Calculations on V_O in tritin tetraoxide in P4_2/mbc (site 8g at 0.33 0.83 0.25) with r2SCAN with HSE06 band edges (remark: further charges may be stable) yield a luminescence band width at 300 K for capture of an electron by the defect with charge +1 of 0.49 eV.